B3LYP-D4/C-PCM with 12 explicit outer waters predicts that aqueous-phase [Ni(C₂H₂O₂S)(H₂O)₄] (octahedral, triplet, ligand bound by 1 carboxyl O and 1 thiol S; ligand, in any protonation state: thioglycolate) has an average Ni–O(carboxyl) bond length of 2.058 Å, a mean bond length from Ni to the ligand's thiol S of 2.396 Å, an average Ni–OH₂ bond length of 2.147 Å, a number of H-bonds donated by the solute to the outer waters of 8 and a number of hydrogen bonds accepted from outer-sphere water molecules of 7.